Task: estimate the SevenNet-l3i5 (machine-learned potential) result for ZnMnAs in P4/nmm.
Answer: formation energy per atom 0.0 eV per atom